We ran rev-vdW-DF2 on the band of the O-H stretch of OH bonded to Zr (one mode per cell) at the reacting site after the step Zr-O-H* + HfCl4 → Zr-O-HfCl3* + HCl (earlier: ZrCl4 binds at O-H and loses Cl as HCl, then H2O replaces the grafted group's Cl with OH, releasing HCl (three times)) on α-cristobalite SiO2(101) surface with 4.9 single silanol groups per nm² (supercell cross-section 1.6 nm²) (remark: the product may have lower forms) and found that its bond length averaged over the stretching bonds is 0.970 Å.